Computed values

DFT-PBE gives the Fe_Ti defect in ordered Hf0.5Ti0.5H2 (#166) (1 in 4) an energy of substitution of 2.3 eV.
DFT-PBEsol gives the O_S defect in ZrSiS (#129) (1 in 8) an energy of substitution of -0.9 eV.
PET-MAD-S 1.6 (machine-learned potential) predicts that the Cd_Cu defect in delafossite CuInO2 (1 in 7) has an energy of substitution of 0.1 eV.
AM05 predicts that the Nb_Ti defect in VTiCN (#160) (1 in 7) (remark: doubtful: it includes the strain energy of another functional's geometry) has an energy of substitution of 1.4 eV.
PBE+D3(BJ) gives the Cl_S defect in Hf2SSe2Te (#156) (under +1.2% of biaxial strain in the (0001) plane (on the ordered crystal's own axes), 1 in 4) an energy of substitution of 0.2 eV.
DFT (LDA) predicts that the Ta_Nb defect in NbWS4 (#187) (1 in 4) (remark: doubtful: it includes the strain energy of another functional's geometry) has an energy of substitution of -0.1 eV.
PET-OMAD-S (machine-learned potential) predicts that the Cd_Na defect in NaLuS2 (#166) (1 in 7) has an energy of substitution of 2.0 eV.
PET-OMAD-S (machine-learned potential) predicts that Al substituting for Zn (next to 2 S and 2 Se) in Zn3S2Se (Imm2) (1 in 15) has an energy of substitution of 0.1 eV.
SevenNet-0 (machine-learned potential) predicts that the Cd_Mg defect in MgCu2 (#166) (under -1.5% of biaxial strain in the (111) plane, 1 in 8) has an energy of substitution of 0.3 eV.
rev-vdW-DF2 gives the Cl_Se defect (site 2 of 3) in Hf2TaSe6 (#164) (1 in 24) (remark: doubtful) an energy of substitution of -0.8 eV.
DFT-PBEsol predicts that the Na_K defect (10-fold site) in K4HgP2 (#166) (1 in 16) has an energy of substitution of 0.3 eV.
rev-vdW-DF2 gives the Hg_In defect in InAlBAs3 (#156) (1 in 4) (remark: doubtful: it includes the strain energy of another functional's geometry) an energy of substitution of 0.7 eV.
DFT-PBEsol predicts that the F_O defect in ZrO2 (#137) (1 in 16) has an energy of substitution of 1.5 eV.
DFT-r2SCAN predicts that the Al_Zn defect in ScZnInO4 (#160) (1 in 4) (remark: doubtful) has an energy of substitution of -2.5 eV.
PBEsol+D3 gives Zn substituting for In (site 2 of 3) in In3GaP3As (Cm) (1 in 12) (remark: doubtful: it includes the strain energy of another functional's geometry) an energy of substitution of 0.5 eV.
PET-OMat-S (machine-learned potential) predicts that the Nb_Ru defect in ZrRuO4 (#65) (1 in 4) has an energy of substitution of -5.1 eV.